Calculated properties

[r²SCAN] MoSeTe, two-dimensional crystal, 180°-twisted bilayer, Te-on-Se stacking (remark: doubtful): electron affinity χ = 4.87 eV
[PBE+D3(BJ)] zirconium disulfide, two-dimensional crystal, two monolayers stacked with a 180° twist, sulfur above sulfur: electron affinity χ = 5.44 eV
[rev-vdW-DF2] tungsten ditelluride, two-dimensional crystal, parallel bilayer, Te-on-W stacking (remark: doubtful): electron affinity χ = 3.86 eV
[DFT-LDA] ordered In₀.₅Ga₀.₅S₀.₅Te₀.₅, two-dimensional crystal, 180°-twisted bilayer, S-on-Ga stacking (remark: doubtful): electron affinity χ = 4.14 eV
[DFT-LDA] BiSbTe₃, two-dimensional crystal, two monolayers stacked with a 180° twist, tellurium above tellurium: electron affinity χ = 4.59 eV
[HSE06@PBE] tungsten disulfide, two-dimensional crystal, 180°-twisted bilayer with S in the hollow position: electron affinity χ = 3.51 eV
[rev-vdW-DF2] molybdenum ditelluride, two-dimensional crystal, two stacked monolayers, same orientation, tellurium over hollow sites (remark: doubtful): electron affinity χ = 4.02 eV
[MS2] NiClBr, two-dimensional crystal (remark: doubtful): electron affinity χ = 4.33 eV
[PBE+D3] AsSbSe₂Te, two-dimensional crystal, 180°-twisted bilayer, Se-on-Te stacking (remark: doubtful): electron affinity χ = 4.54 eV
[HSEsol] bismuth telluride, two-dimensional crystal, 2L, θ = 180°, Te aligned over a deeper Te atom (remark: doubtful): electron affinity χ = 4.37 eV
[DFT-LDA] ordered GaSe₀.₅S₀.₅, two-dimensional crystal, 180°-twisted bilayer, S-on-Ga stacking (remark: doubtful): electron affinity χ = 4.17 eV
[HSE] TlLuPI, two-dimensional crystal, 180°-twisted bilayer, Tl-on-I stacking (remark: doubtful: the run may have ended in a false, metastable or unconverged electronic or spin state): electron affinity χ = 3.18 eV